Calculated properties

formula, symmetry, case, functional, remark, result
clean (101̄0) surface of β-Si₃N₄, -, "C atom (in CH3; bonded to 3 H, and to Si of the surface; one of 2 alike) of reacted GaMe3 (split into CH3Ga (on N) and 2 × CH3 (on Si)), coverage 0.76 × 10¹⁴ cm⁻²", r²SCAN ΔSCF on r²SCAN+rVV10 geometries, not checked against measurements; other products may be lower, "C 1s BE shift relative to C coordinated to 3 H and one Ga in trimethylgallium (TMG) vapor 0.65 eV; ΔE_i of the C 1s level w.r.t. C bonded to 3 H and Ga in gaseous GaMe3 1.47 eV; ΔE_FS(C 1s) vs. C(3 H, Ga) in GaMe3(g) -0.82 eV"
hydrogen-terminated germanium (100)-(2×1) with one hydrogen atom at each end of every dimer, -, "band of the Ge-N stretch of N bonded to two C and Ge (mixed with the motion of the slab's own bonds; the lower in wavenumber of 2 such; one mode per cell) at the reacting site after the step Ge-H* + Hf(NEtMe)4 → Ge-NEtMe* + HfH(NEtMe)3, 1.3 nm² per periodic cell", rev-vdW-DF2, the product may have lower forms, ν̃_harm 329 cm-1
reaction CpH* → (Cp)* + H* on Al-terminated D023-ZrAl3(110), -, -, harmonic transition-state theory on rev-vdW-DF2, this method missed its lab check on barriers, "log₁₀ of the forward rate constant k_f (s⁻¹) at 200 °C 5.3; log₁₀ of the forward rate constant k_f (s⁻¹) at 300 °C 6.7; log₁₀ of the forward rate constant k_f (s⁻¹) at 400 °C 7.7; common logarithm of the rate constant of the back reaction in s⁻¹ per site, at 300 °C and unit coverages 3.1; log10 of the reaction probability per incident gas molecule at 300 °C -0.8"
first intermediate in the aqueous cleavage of the Si-H bond of SiH(OH)2-H by F⁻, -, "3 further explicit waters, etchant at 1 mol/L, associative path; at this point: adduct", B3LYP-D4/C-PCM, -, Si–H_LG distance (LG: leaving group) 1.489 Å; d(Si–F) of the new bond 1.779 Å; angle between the newly formed bond and the leaving-group bond 88 °
CH₃CNCH₃ adsorbed on Al/Cu-terminated θ-CuAl₂ (101) slab, -, -, rev-vdW-DF2, -, nearest-neighbour C_ads–Al_surf distance 2.06 Å; nearest-neighbour C_ads–Cu_surf distance 2.26 Å; nearest-neighbour N_ads–Al_surf distance 1.93 Å; d(C–C) in the adsorbate 1.50 Å; maximum C–N bond distance in the adsorbate 1.47 Å
gaseous c-C6H12, -, name: cyclohexane, G0W0@ωB97X-D3(BJ)//ωB97X-D3(BJ), not checked against measurements, "binding energy of occupied level 10 counted down from the HOMO, degenerate levels counted once 23.6 eV; binding energy of occupied level 11 counted down from the HOMO, degenerate levels counted once 26.0 eV"
cubic ceria, -, cerium-site beryllium (BeCe), r²SCAN with HSE06 band edges, -, most positive stable charge state 4 e; lowest thermodynamically stable charge state -2 e
diamond cubic silicon, Fd3̄m, "bismuth-bismuth pair (BiSi–BiSi), net spin moment: 1 μB for charge +1, 0 μB for charge 0", r²SCAN, one charge is never the lowest (negative U); it has rearranged away from the named sites; the pair isn't bound at some charges; such values missed their lab check, Franck–Condon relaxation energy in charge state +1 after a vertical transition from charge state 0 0.35 eV
monoclinic gallium oxide, -, "beryllium-vacancy pair (BeGa–VO), mean bond lengths 2.00 Å to the 6 O neighbours of the Ga site and 1.87 Å to the 3 Ga neighbours of the O site, net magnetization 1 μB at charge 0 and 0 μB at charge -1, metastable configuration of charge 0", HSE, one charge is never the lowest (negative U); the host also self-traps holes; such energies were too low in their lab check, "photon energy of vertical emission on hole capture at charge -1, if radiative 1.11 eV; vertical excitation energy from the VBM to the defect level, initial charge state 0 3.77 eV"
4H-silicon carbide, P6₃mc, "carbon-chlorine pair (CSi–ClC), 4H host, complex of charge +3 spanning the Si site (4 C atoms 1.88–1.89 Å away) and the C site (4 Si atoms 1.88–1.90 Å away)", r²SCAN, such values missed their lab check, "ΔE_B(C 1s) w.r.t. perfect bulk (initial-state approx., 1 atom, 1.2 Å from defect center) 5.07 eV; initial-state C 1s ΔBE referenced to the defect-free host (1 atom, distance to defect center 2.0 Å, algebraic minimum over 2 nonequivalent sites at that distance) 2.30 eV; initial-state C 1s core-level binding energy shift relative to the pristine crystal, averaged over 2 atoms at 2.0 Å from the defect center (higher value of 2 inequivalent site types at that distance) 2.37 eV; ΔE_B(C 1s) w.r.t. perfect bulk (initial-state approx., 1 atom, 3.3 Å from defect center) 1.38 eV"
a Ge dangling bond (backed by two Si and one Ge) near the interface of SiO2 on relaxed Si0.5Ge0.5(001), -, "0.5 Å into the Si0.5Ge0.5 from interface 2, total charge 0, reaction: Ge• + HF → Ge-F + H", HSE, one path at one site in one model; not checked against measurements, asymptotic reaction energy (separated reactants to separated products) 1.15 eV
O vacancy near an interface of the HfO₂/SiO₂/Si(110) stack, -, "1.2 Å into the amorphous SiO2 from interface 1, the upper (110) face of Si against SiO2, at a site bonded to 2 Si, Fermi level at the VBM of Si, against O2 molecules", HISS, one site in one model; not converged with the cell's size; not checked against measurements, ΔH_f (q = +1) 6.29 eV
initially clean Mo(110) with 3.6 Cl atoms added per nm², -, "recoil ejection of MoCl from the surface, kick along the outward normal to the group MoCl as a whole with ligands that it shared with its neighbours, which has 10 Mo-Mo and 2 Cl-Mo bonds to the surface and whose Mo lies 1.92 Å below the highest atom, 0.84 nm² cell at 0 K", r²SCAN molecular dynamics, this method missed its lab check on differences between elements' cohesive energies; the threshold for a recoil of one of its atoms alone could be quite different, threshold recoil energy E_th 9.12 eV; ratio of the recoil energy threshold to the removal energy with atoms held fixed 1.07
pristine ruthenium (0001) substrate, -, "C atom (in CH3; bonded to 3 H, and to 3 Ru of the surface) of the adsorbed product of the step SiMe3* → SiMe2* + Me* (earlier: SiMe3(NMe2) dissociates at its bond to NMe2), coverage 0.99 × 10¹⁴ cm⁻²", PBEsol ΔSCF on r²SCAN+rVV10 geometries, not checked against measurements; the product may have lower forms, "core-level C 1s binding-energy shift (relative to C bonded to 3 H and Si in gaseous SiMe3(NMe2), after adding the adsorbate-free surface's work function) -0.26 eV"
bare hexagonal La2O3(0001), -, "C atom (bonded to 3 H and O) of intact adsorbed MeOH, coverage 0.83 per nm²", r²SCAN+rVV10, "at best metastable, as a reacted form is lower", smallest bond length d(C–H) 1.09 Å; largest bond length d(C–H) 1.10 Å; d_C-O 1.42 Å; height h above the top non-H atom of the adsorbate-free slab 2.7 Å
tetragonal strontium titanate, -, "lanthanum-vacancy pair (LaSr–VO), charge +3, on the O site with 2 Ti at 1.96 Å and 4 Sr at 2.67 to 2.85 Å, atom: O with 2 Ti at 1.93 to 2.05 Å, 1 La at 2.63 Å and 3 Sr at 2.64 to 3.02 Å, 2.6 Å from the defect", PBEsol ΔSCF on r²SCAN geometries, such values missed their lab check, O 1s core-level shift relative to the same site in the perfect crystal 0.11 eV; O 1s XPS chemical shift vs. the mean of all oxygen sites in the defect-free crystal 0.11 eV
gas-phase oxidative addition Ru(PhEt) + H2S → RuH(PhEt)(SH), -, PhEt: ethylbenzene, ωB97X-D3(BJ), -, R_S–H (reacting bond in reactant 2) 1.34 Å; Mayer bond index for the S-H bond that reacts in the second reactant 0.99; q_Hirshfeld(S) in reactant 2 -0.13 e
dissociation of adsorbed SiH₂Cl₂ into adsorbed SiH₂Cl and Cl on Rh(100), -, -, RPBE//rev-vdW-DF2, "it probably has a faster way to split; no saddle was found on the path; a reactant or product has no intact minimum; further bonds break past the saddle; the reactant is unbound in this method, so this means little", "top of the proposed energy profile, referenced to the adsorbed reactant 0.00 eV"
Zn4SeS3, P-43m, "Re on Zn's site, an ordered alloy", r²SCAN, -, "Re–S nearest-neighbour bond length for charge +2 2.27 Å; Δr(Re) from the lattice site, q = +2 0.04 Å; Re–S nearest-neighbour bond length for charge +1 2.31 Å; Δr(Re) from the lattice site, q = +1 0.01 Å; Re–S nearest-neighbour bond length for charge -1 2.38 Å; Δr(Re) from the lattice site, q = -1 0.56 Å"
wurtzite gallium nitride, P6₃mc, "iron-indium pair (FeGa–InGa), charge +1, spin 2, about Cs symmetry, nucleus: Ga with 4 N at 1.94 to 1.98 Å, 3.17 Å from the atom with the most spin, mean of 2 alike", HSE, the isotropic part lacks core polarization, principal value of A(⁶⁹Ga) closest to zero 13.3 MHz; gallium-69 hyperfine parameter along the principal axis of second-strongest coupling 14.0 MHz; gallium-69 hyperfine parameter along the principal axis of strongest coupling 16.7 MHz
the reaction Ta(CH3)3Cl2* → Ta(CH3)2Cl2* + CH3* on Si-terminated TaSi2(10-12) precovered with 6.5 I per nm², -, 1.53 nm² cell, optB88-vdW//rev-vdW-DF2, "the same calculation in rev-vdW-DF2 missed its lab check on clean surfaces' barriers; the surface itself rearranges; the layer rearranges into a higher form than its reference, and a lower one may exist; the search may have missed a lower arrangement of the layer; only an estimate, as no saddle converged", "E_a,app (from the gas-phase reactant) 1.27 eV"
ordered AlSb₀.₇₅As₀.₂₅, P4̄3m, "arsenic-site hydrogen (HAs), alloy with an ordered atomic arrangement", r²SCAN+rVV10, -, "H–Al nearest-neighbour bond length for charge +2 1.61 Å; Δr(H) from the lattice site, q = +2 0.86 Å; H–Al nearest-neighbour bond length for charge 0 1.86 Å; Δr(H) from the lattice site, q = 0 1.40 Å; H–Al nearest-neighbour bond length for charge -1 1.65 Å; Δr(H) from the lattice site, q = -1 1.28 Å"
gas-phase protolysis MgCp2 + N2H4 → Mg(NH2NH)Cp + CpH, -, -, CCSD(T)//ωB97X-D3(BJ), -, ΔH of reaction at 298 K 85.2 kJ mol⁻¹
interstitial H in amorphous SnO2, -, -, HSE06 (relaxed in HSE06) + transition-state theory with r²SCAN prefactors, "a learned potential made the glass; the activation energy is too high, to judge by measurements on In-Ga-Zn oxides", "SD over samples of the activation energy for defect diffusion (charge +1, 100–400 °C) 0.19 eV"
"ZrO₂:(Ga,V) in the polar Pca2₁ phase, on 3.12% and 3.12% of cation sites respectively", -, "zero stress, single Zr₃₀GaVO₆₄ SQS, single domain, axis 1 ∥ long axis, axis 3 ∥ P (fluorite reference)", r²SCAN+rVV10, not checked against measurements, stiffness coefficient C11 311 GPa; stiffness coefficient C22 370 GPa; stiffness coefficient C33 373 GPa; stiffness coefficient C23 124 GPa; stiffness coefficient C13 95 GPa; stiffness coefficient C12 120 GPa
amorphous InGaZnO₄ slab bearing 6.9 OH per square nanometer of surface, -, "band of the Mo-O stretch of O bonded to Mo (the higher in wavenumber of 2 such; one mode per cell) at the reacting site after the step O-H* + O-MoO2Cl* → (O)2MoO2* + HCl (earlier: MoO2Cl2 binds at O-H and loses Cl as HCl), 1.2 nm² per periodic cell", GGA-PBEsol, "not checked against measurements; one small patch, and a learned potential made the glass; the product may have lower forms", "integrated IR absorption intensity per cell, polarised along the surface normal 73 km/mol"
reaction of Si(NH₂)F₂-N(SiH₃)₂ (Si3N4 cluster model) with two HF in water to break the Si–N bond, -, "1 M pre-complexed etchant, +3 explicit H2O, associative route", LC-ωPBE-D3(BJ)/SMD//B3LYP-D4, "this method missed its lab check; no saddle was found, so a constrained structure stands in for it", free energy of the Si–F bond-forming transition state TS1 relative to the isolated reactants at 25 °C 39.7 kJ mol⁻¹
zircon-type hafnium silicate, -, "hafnium-site nickel (NiHf), charge 0, spin 1, about C1 symmetry, nucleus: O with 1 Si at 1.61 Å, 1 Ni at 2.02 Å and 1 Hf at 2.08 Å, 2.02 Å from the atom with the most spin", HSE, -, smallest-magnitude principal value of the ¹⁷O hyperfine tensor -14.2 MHz; ¹⁷O principal hyperfine coupling constant (middle by magnitude) -14.3 MHz; largest-magnitude principal value of the ¹⁷O hyperfine tensor -31.4 MHz; core-polarization contribution to the ¹⁷O isotropic hyperfine coupling constant 3.65 MHz
"TiN(111), with a full layer of O in the places of the next N, and H on one O in three", -, "Ta atom (bonded to H and 5 Cl) of intact adsorbed TaCl5, coverage 1.08 per nm²", r²SCAN ΔSCF on r²SCAN+rVV10 geometries, not checked against measurements; an idealized termination; a bond of the surface opens; less sure for a transition metal in a compound, "XPS chemical shift of Ta 4f7/2 vs. Ta bonded to 5 Cl in TaCl₅(g) (adsorbate-free surface work function added) -5.04 eV; Ta 4f7/2 binding-energy shift excluding final-state relaxation, with the pre-adsorption surface work function added (reference: Ta bonded to 5 Cl in gas-phase TaCl₅) -1.37 eV; final-state (FS) term of the Ta 4f7/2 CLS (ref. Ta bound to 5 Cl in TaCl₅ gas, adsorbate-free surface WF added) -3.67 eV"
Q³ α-cristobalite SiO₂(101) surface (4.9 SiOH nm⁻²), -, "band of the Si-O stretch of OH bonded to Si (mixed with the bend of OH bonded to Si; motion of the slab's own bonds; 5 modes per cell) at the reacting site after the step Ta-O-H* + HfCl4 → Ta-O-HfCl3* + HCl (earlier: TaCl5 binds at O-H and loses Cl as HCl, then H2O replaces the grafted group's Cl with OH, releasing HCl (four times)), 1.6 nm² per periodic cell", GGA-PBEsol, not checked against measurements; the product may have lower forms, "integrated IR absorption intensity per cell, polarised along the surface normal 200 km/mol"
oxygen interstitial close to the amorphous ZrO₂/amorphous Al₂O₃ interface, -, "depth 4.3 Å in amorphous ZrO₂ measured from interface 1, bonds to 1 O and 2 Zr in the +2 charge state and to 3 Zr in the -2 state", HSE, one site in one model; its depth differs with its charge; this method missed its lab check, "ε(0/-2) − E_VBM, a-ZrO₂ 2.08 eV; E_CBM(a-ZrO₂) − ε(0/-2) 2.98 eV; ε(0/-2) − E_VBM, a-Al₂O₃ 2.11 eV; E_CBM(a-Al₂O₃) − ε(0/-2) 3.33 eV"
amorphous indium zinc oxide with an atomic In:Zn ratio of 5:1, -, "O atom (bonded to 3 In and 1 Zn; 2.98 Å from the defect) at interstitial H (charge -1; as a hydroxyl; nearest metals Zn at 2.4 Å, In at 2.6 Å, In at 2.9 Å, In at 3.0 Å and In at 3.0 Å)", LAK on r²SCAN geometries, "such values missed their lab check; a learned potential made the glass; the structure isn't a minimum in HSE06; it may ionize in a larger cell; metals trap two of the electrons, and in HSE06 such forms are almost never as stable as charge +1; includes a lasting rearrangement of the glass", ¹⁷O quadrupole coupling C_Q (eQV_zz/h) 2.42 MHz